DFT results

Bi₂Ge₂S₅ (P3̄m1, no. 164) by r2SCAN+D4 => theoretical density 5.65 g/cm^3, formation energy with respect to competing phases 90 meV/atom
CaAg2Ge2 (I4/mmm) by r2SCAN => theoretical density 6.54 g/cm^3, formation energy with respect to competing phases 14 meV/atom, cohesive energy Ec 3.44 eV per atom, electronic density of states at the Fermi level N(EF) 0.27 per eV per atom
LuAl (Pbcm, no. 57) by r2SCAN => theoretical density 7.68 g/cm^3, formation energy with respect to competing phases -11 meV/atom, cohesive energy Ec 4.40 eV per atom, electronic density of states at the Fermi level N(EF) 0.69 per eV per atom
SrPbTi₂O₆ (Amm2, no. 38) by r2SCAN+U => theoretical density 6.53 g/cm^3, formation energy with respect to competing phases 6 meV/atom
NiPdF₆ (R3̄, no. 148) by r2SCAN+U => theoretical density 4.94 g/cm^3, formation energy with respect to competing phases -74 meV/atom
Na₂NiO₂ (Cmc2₁, no. 36) by r2SCAN+U => theoretical density 3.91 g/cm^3, formation energy with respect to competing phases -17 meV/atom
Hf₃AlO (Cmcm, no. 63) by r2SCAN => theoretical density 11.66 g/cm^3, formation energy with respect to competing phases 54 meV/atom, cohesive energy Ec 6.41 eV per atom, electronic density of states at the Fermi level N(EF) 0.47 per eV per atom
Ag₂MnF₆ (P3̄, no. 147) by r2SCAN+U => theoretical density 5.44 g/cm^3, formation energy with respect to competing phases -16 meV/atom
ThSe (Fm3̄m, no. 225) by r2SCAN => theoretical density 9.84 g/cm^3, cohesive energy Ec 5.95 eV per atom, electronic density of states at the Fermi level N(EF) 0.718 per eV per atom; vs experiment: density 10.18 g/cm³ (NaCl type, X-ray density, X-ray diffraction)
Gd₆NiTe₂ (P6̄2m, no. 189) by r2SCAN => theoretical density 8.44 g/cm^3, formation energy with respect to competing phases -2 meV/atom, cohesive energy Ec 4.50 eV per atom, electronic density of states at the Fermi level N(EF) 0.67 per eV per atom
double perovskite Ca₂NiOsO₆ by r2SCAN => theoretical density 6.27 g/cm^3, formation energy with respect to competing phases -30 meV/atom, cohesive energy Ec 5.49 eV per atom, electronic density of states at the Fermi level N(EF) 0.20 per eV per atom
CdAlSbTe (R3m, no. 160) by r2SCAN+rVV10 => theoretical density 4.96 g/cm^3, cohesive energy Ec 2.77 eV per atom, electronic density of states at the Fermi level N(EF) 0.141 per eV per atom